Q: What does rev-vdW-DF2 give for SnFe3Ge2 (P6/mmm)?
A: The magnetic moment is 0.67 μB per atom.

Q: What does HSE give for LaCoZnGa2 (I-4m2)?
A: The magnetic moment is 0.36 μB per atom.

Q: What does LDA give for TiV2Mo (Fm-3m) (lattice fixed to that of TiNb2Mo)?
A: The magnetic moment is 0.00 μB per atom.

Task: estimate the HSE result for full-Heusler MnRu2Sn (remark: not the ground state).
Answer: magnetic moment 0.85 μB per atom

Q: What does r²SCAN give for Co2Ir (P-6m2) (remark: not the ground state)?
A: The magnetic moment is 1.44 μB per atom.

Task: estimate the HSE result for Cs2VI3F (Immm).
Answer: magnetic moment 0.43 μB per atom

Q: What does r²SCAN give for Co4N (Pm-3m) (biaxial ε∥ = +2.4%, (001) plane)?
A: The magnetic moment is 1.36 μB per atom.

Task: estimate the GGA-PBEsol result for BaCoPtP2 (I-4m2) (lattice fixed to that of BaCoNiP2).
Answer: magnetic moment 0.13 μB per atom

Q: What does HISS give for MnPt3O6 (Cmmm) (remark: not the ground state)?
A: The magnetic moment is 0.50 μB per atom.

Task: estimate the OFR2 result for Li3UO4 (I4/mmm) (+3% uniaxial strain along [100], other dimensions held).
Answer: magnetic moment 0.12 μB per atom

Q: What does GGA-PBEsol give for Eu2Mg4AgAu (Amm2)?
A: The magnetic moment is 1.76 μB per atom.

Task: estimate the vdW-DF-C09 result for Pd7Ni (Fm-3m) (remark: doubtful: the run may have ended in a false, metastable or unconverged electronic or spin state).
Answer: magnetic moment 0.00 μB per atom

Task: estimate the r²SCAN result for GeCu2O4 (C2/c) (+2.4% uniaxial strain along [100], other dimensions held).
Answer: magnetic moment 0.00 μB per atom

Task: estimate the GGA-PBEsol result for Co3Ni (Pm-3m) (at 1.5 GPa).
Answer: magnetic moment 1.38 μB per atom

Q: What does LDA give for L12 NiPt3 (Pm-3m) (remark: doubtful)?
A: The magnetic moment is 0.26 μB per atom.

Task: estimate the r²SCAN result for CrMoCo8 (P4/m) (remark: doubtful).
Answer: magnetic moment 1.10 μB per atom